First-principles data

PBEsol gives iodine at the selenium position in a sheet of ZrSeTe (1 out of 12) (remark: doubtful) a ΔE$_{sub}$ of 0.29 eV.

HISS gives a (100) film of MgBiS2Br (about 13 Å thick (on the ordered crystal's own axes), with Sb for the outermost Bi) an electron affinity χ of 4.21 eV.

LDA predicts that the (11-20) surface plane of PtAu$_3$ (P-6m2, No. 187) (slab thickness = 7.0 Å) (remark: doubtful) has a density of states N(E) averaged over approximately E$_F$ ± 0.2 eV of 0.531 states/eV per atom.

r2SCAN predicts that the (10-11) surface of hcp Al (P63/mmc) (19.6 Å film) has a ⟨d$_{NN}$⟩ of 2.812 Å, a geometric slab thickness excluding atomic radii of 17.58 Å and a shortest interatomic distance of 2.805 Å.

PBEsol gives the (10-10) surface plane of Rb$_2$NaIrBr$_6$ (P-3m1, No. 164) (slab thickness = 6.4 Å) a surface energy of 0.09 J/m².

PBEsol predicts that the neutral indium vacancy (site 3 of 3) in Mg$_4$AgIn$_5$ (P4/mmm, No. 123) (40-atom supercell) has a density of states N(E) averaged over approximately E$_F$ ± 0.4 eV of 0.398 states/eV per atom.

r2SCAN predicts that rhenium at the copper position in delafossite CuAlO$_2$ (R-3m, No. 166) (1 out of 16) (remark: doubtful) has a highest spin moment of any atom of 1.988 μB.

r2SCAN+rVV10 predicts that Ga substituting for Co in CoTe (P4/nmm) (1 in 16) has a cell length a of 3.713 Å, a unit-cell parameter c of 6.126 Å, a ⟨d$_{NN}$⟩ (dopant site, 8-fold coordination) of 2.599 Å and a relative variation of the volume per atom of 1.445 %.

HSEsol gives the (010) surface plane of Ca$_6$AgGa$_5$ (Cmmm, No. 65) (slab thickness = 23.0 Å) a calculated E$_{gap}$ of 0.00 eV.

r2SCAN predicts that the (110) surface of Pd2AgGa (P4/mmm) (8.2 Å film) has a surface energy of 1.19 J/m².

PBEsol gives the (100) surface of Pd8SbTe2 (C2/m) (14.2 Å film) a surface energy of 0.69 J/m².

PBEsol gives the (11-20) surface plane of RuCoNi$_2$ (R-3m, No. 166) (slab thickness = 7.6 Å) a calculated E$_{gap}$ of 0.00 eV.

optB88-vdW predicts that antimony at the tin position (site 1 of 2) in CsRbMgSn (Amm2, No. 38) (1 out of 8) (remark: doubtful: it includes the strain energy of another functional's geometry) has a ΔE$_{sub}$ of -0.74 eV.

TM gives substitutional molybdenum (site 2 of 2) in 4H-Ge (1 out of 32) a calculated energy of the lowest unoccupied state relative to the highest occupied state of 0.055 eV.

r2SCAN+SOC predicts that the (110) surface plane of HfAgCuIn (F-43m, No. 216) (slab thickness = 9.2 Å) has a workfunction of 4.60 eV.

PBEsol+DMFT gives Mn$_6$FeCo$_3$Ge$_6$ (P312, No. 149) a max. long-lived d moment (PM state) of 2.690 μB and a highest instantaneous on-site magnetic moment of the d electrons of 3.079 μB.

SG4 predicts that the (110) surface plane of WPd$_5$Cu$_4$ (P4/mmm, No. 123) (slab thickness = 3.9 Å) (remark: doubtful: it includes the strain energy of another functional's geometry) has a surface energy of 2.07 J/m².

HSE06 predicts that the (001) surface plane of NaRuBi$_2$O$_6$ (P2$_1$/c, No. 14) (slab thickness = 16.0 Å) (remark: not the ground state) has an E$_{vac}$ − E$_{VBM}$ of 5.18 eV.

TM gives Hf$_2$MoSi$_2$ (P4/mbm, No. 127) (remark: doubtful: it includes the strain energy of another functional's geometry) a formation energy from the elements of -0.91 eV per atom.

PBEsol gives titanium at the zirconium position in ZrTaC$_2$ (R-3m, No. 166) (1 out of 8) a density of states N(E) averaged over approximately E$_F$ ± 0.4 eV of 0.272 states/eV per atom.

r2SCAN predicts that BaSr$_3$Sb$_2$O (I4mm, No. 107) has a cell length a of 5.021 Å and a unit-cell parameter c of 17.83 Å.

rVV10 predicts that MnCo3Ni4Al8 (I4/mmm) has a volume of 12.0 Å³/atom.

r2SCAN+D4 gives a neutral N vacancy (site 3 of 8) in InGa5Al2N8 (P3m1) (48-atom cell) a calculated widest band gap in the vicinity of the Fermi level of 1.553 eV and a calculated energy of the lowest unoccupied state relative to the highest occupied state of 0.000 eV.

PBEsol gives Ti$_4$NiPt$_3$Ge$_4$ (P-43m, No. 215) a longitudinal sound speed in the polycrystalline material of 5.247 km/s, a polycrystalline shear wave velocity of 2.731 km/s and a Debye temperature from elastic wave velocities of 356.4 K.

r2SCAN gives Mg2PdH4 (I4/mmm) a volume of 9.0 Å³/atom.

PBEsol gives a neutral molybdenum-on-platinum antisite defect in TiMo$_5$PtAl (Pmm2, No. 25) (relative to the pure elements, supercell of 32 atoms) a formation energy E$_f$ of 1.08 eV.

vdW-DF2 gives ScCoSn4 (Fmmm) a density of states N(E) averaged over approximately E$_F$ ± 0.4 eV of 0.565 states/eV per atom.

LDA gives an ultrathin sheet of Sn$_2$PtS$_6$ (R-3, No. 148) (2 ML) a calculated smallest direct gap of 1.798 eV.

r2SCAN predicts that a neutral gallium-on-phosphorus antisite defect (next to 2 Al, 1 Ga and 1 Sc) in Sc$_3$Ga$_2$Al$_3$P$_8$ (Cmm2, No. 35) (relative to the pure elements, supercell of 32 atoms) has a formation energy E$_f$ of 2.95 eV.

WC gives CuO (I4/m, No. 87) a density of states N(E) averaged over approximately E$_F$ ± 0.2 eV of 0.551 states/eV per atom.

HISS predicts that the (110) surface plane of La$_2$RhPdGe$_4$ (Amm2, No. 38) (slab thickness = 6.2 Å) has a density of states N(E) averaged over approximately E$_F$ ± 0.2 eV of 0.320 states/eV per atom.

r2SCAN+D3(BJ)-ATM gives oxygen at the fluorine position (site 4 of 6) in BaBi$_2$F$_{12}$ (P-1, No. 2) (1 out of 24) (remark: doubtful: the result may have an error that comes from the set-up or the analysis) a calculated widest band gap in the vicinity of the Fermi level of 2.065 eV.